Formula, Space group, Case, Method, Remark, Result
wurtzite Al₀.₆₇Sc₀.₃₃N(0001) film sandwiched between Si-terminated NiSi₂(111) electrodes under short-circuit conditions, -, "8 cation planes thick, ordered alloy with zigzag chains of the rarer cation, fluorite-type NiSi2 strained to fit the film, abrupt single-domain model, polarized from bottom to top, with one N moved from the film's outermost layer into the electrode at the top interface, one per 83 Å², neutral cell, planes counted from the interface that the polarization points away from", r2SCAN+rVV10, not checked against measurements, average atoms-in-molecules (AIM) charge per cation in cation layer 7 2.22 e; average atoms-in-molecules (AIM) charge per cation in cation layer 8 2.08 e
layer of Zn adatoms on the (110) surface of Mo, -, 1.12 nm² of surface per periodic cell, optB88-vdW//rev-vdW-DF2, not checked against measurements, "average binding energy per adsorbate at 0.9 per nm², with negative meaning bound -1.45 eV; average binding energy per adsorbate at 14.3 per nm², with negative meaning bound -1.74 eV; average binding energy per adsorbate at 18.7 per nm², with negative meaning bound -1.50 eV"
niobium disilicide (101̄2), P6₄22, outer planes as cut: NbSi/Si/Si/Si at depths of 0.0/0.4/0.8/0.9 Å, rev-vdW-DF2, not checked against measurements; the surface reconstructs far from this termination, γ_surf (at mid-range chemical potentials) 2.5 J/m^2; γ_surf (Si-poor limit) 2.5 J/m^2; γ_surf (Si-rich limit) 2.4 J/m^2
"Ge(111), with one H on each top Ge atom, after replacing 0.8 H per nm² by I", -, "reaction H(surface) + 1/2 I2(g) → I(surface) + 1/2 H2(g), 1.25 nm² cell", rev-vdW-DF2//r2SCAN+rVV10, r2SCAN+rVV10 missed its lab check on metals, "coverage-averaged reaction energy, 0 → this coverage -1.10 eV"
amorphous InGaZnO₄ with a low mass density of 5.24 g cm⁻³, -, "Zn atom (bonded to 4 O; 2.97 Å from the defect) at an O vacancy (charge +2; the missing O was bonded to 2 Ga and 1 Zn; nearest metals Ga at 1.8 Å, Ga at 2.0 Å, Zn at 2.3 Å, Zn at 3.0 Å and Zn at 3.7 Å)", LAK on r2SCAN geometries, such values missed their lab check; a learned potential made the glass; includes a lasting rearrangement of the glass, ⁶⁷Zn quadrupolar coupling constant C_Q 43.3 MHz
isolated slab with 8 metal-atom layers built from bulk P42/nmc HfO₂ in the (100) orientation, -, "indexing cell 3.6 Å × 3.6 Å × 5.2 Å, H₂O uptake of 3 per 37 Å² per side", r2SCAN+rVV10, not checked against measurements, E(parent bulk) − E(monoclinic P21/c bulk) 127.8 meV per cation
"Sr/1H-MoS₂ free-standing monolayer with one S2 double vacancy, both S atoms of a column removed (one Sr atom)", -, adatom at its binding site, r2SCAN+rVV10, -, Bader charge on the Sr atom 1.53 e; Sr magnetic moment (Hirshfeld) 0.00 μ_B; total magnetic moment 0 μ_B; minimum Sr–S distance 3.18 Å; minimum Sr–Mo distance 3.30 Å
hydroxylated monoclinic ZrO₂(1̄11) surface with a bridging OH density of 4.5 nm⁻², -, "reaction OH* + aniline → NHPh* + H2O (surface group's replacement), cell cross-section 1.33 nm² parallel to the surface", r2SCAN+rVV10, -, "zero-point vibrational energy (ZPVE) correction to the barrier height, measured from the adsorbed state -0.14 eV; zero-point energy correction to the transition-state energy relative to the separated reactants -0.07 eV; zero-point vibrational contribution to ΔE_ads in the pre-reaction state 0.08 eV"
amorphous In-Ga-Zn oxide (In:Ga:Zn = 3:1:1), -, "O atom (bonded to 3 In at 2.09 to 2.17 Å), defect-free, quenched sample 1", r2SCAN with semicore states, such values missed their lab check; a learned potential made the glass, ¹⁷O quadrupolar coupling constant C_Q 4.26 MHz
regular Al-O bond near the interface of Al2O3 on Ge(001), -, "0.9 Å into the amorphous Al2O3 from interface 1, the upper (001) face of Ge against Al2O3, total charge 0, reaction: Al-O + H2 → Al-H + H-O", RPBE + transition-state theory with a kT/h prefactor, one path at one site in one model; not checked against measurements, "lg(kf/s⁻¹), ZPE-corrected, at 125 °C -17.7; lg(kf/s⁻¹), ZPE-corrected, at 400 °C -5.0"
the gas-phase protolysis WF6 + CH3OH → W(CH3O)F5 + HF, -, -, ωB97M-V//ωB97X-D3(BJ), -, Eckart tunneling coefficient of the highest-lying transition state at 100 °C 1.1; Eckart tunneling coefficient of the highest-lying transition state at 200 °C 1; Eckart tunneling coefficient of the highest-lying transition state at 300 °C 1; Eckart tunneling coefficient of the highest-lying transition state at 400 °C 1
cubic Laves phase HfNi₂, -, cell and coordinates from the r²SCAN meta-GGA, DFT (PBEsol), -, Sharvin conductance per unit area through the (001) plane 0.493 ×10¹⁵ S/m²; Sharvin conductance per unit area through the (110) plane 0.511 ×10¹⁵ S/m²; Sharvin conductance per unit area through the (111) plane 0.527 ×10¹⁵ S/m²